Calculated properties

Compound  Symmetry  System  Functional  Remark  Result
ScAlN2  P3m1  -  DFT-PBEsol  doubtful  harmonic average of the effective mass of holes over crystal directions 7.725 m₀
Ge2Au2Te5  #164  -  PET-OMat-S (machine-learned potential)  doubtful: it includes the strain energy of another functional's geometry  E_f -0.1 eV per atom
ZrSnSSe3  #156  -  PBE+D3(BJ)  -  V/N 24 Å³/atom
Ga2AsBr  #160  -  rev-vdW-DF2  -  lattice parameter a 4.045 angstrom; lattice parameter c 23.94 angstrom; ρ 4.322 g/cm³; ⟨dNN⟩ 2.563 angstrom; shortest bond length from Br to its first coordination sphere 2.759 angstrom; longest Br–X distance (X = first-shell neighbor) 2.759 angstrom
Pd3P  #62  -1.6% uniaxial strain along [010]  AM05  -  D(E) averaged from about 0.4 eV below to about 0.4 eV above EF 0.381 states/eV per atom
WZrSe3Te  #156  -  PBE+D3(BJ)  -  D(E) averaged from about 0.2 eV below to about 0.2 eV above EF 0.506 states/eV per atom; directionally averaged bare plasma frequency 2.341 eV; basal-plane Drude plasma energy ħω_p 2.866 eV; ρ × λ (directional average) 29.23 10⁻¹⁶ Ω m²; ab-plane ρ × λ 19.51 10⁻¹⁶ Ω m²
Ruddlesden-Popper Ba2PbO4  I4/mmm  -  DFT-PBE  -  average high-frequency dielectric constant 5.195; long-wavelength refractive index n∞ averaged over polarisation directions 2.279
Al2YbGdO6  #164  -  MACE-MPA-0 (machine-learned potential)  -  E_f -3.1 eV per atom
HfWSe2Te2  #187  -  rev-vdW-DF2  -  V/N 25 Å³/atom
Pt2Si  #194  at 20 GPa  rSCAN  -  D(E) averaged from about 0.2 eV below to about 0.2 eV above EF 0.414 states/eV per atom
SrCaO2  P-6m2  -1% uniaxial strain along [1-100]  rigid-ion Morse (force field)  -  E_strained − E_unstrained 0.501 meV per atom; applied uniaxial stress (σ > 0 for tension) -1.038 GPa
Sn2ReMoS8  #25  -  LAK  -  calculated band gap Eg 0.0 eV
W5Co  Cmmm  -  DFT-PBE  -  total magnetic moment per atom 0.3 Bohr magnetons per atom
Ti2SnSrO6  #225  -  DFT-PBE  -  ρ 5.383 g/cm³; ⟨dNN⟩ 2.136 angstrom; lattice parameter a 7.890 angstrom; ⟨dNN⟩ (Sn site, 12-fold coordination) 2.789 angstrom
Pt5Pd3Si8  Pm  -  DFT-PBEsol  -  V/N 15 Å³/atom
Sc2MgC2  #187  -  DFT (r2SCAN)  -  V/N 16 Å³/atom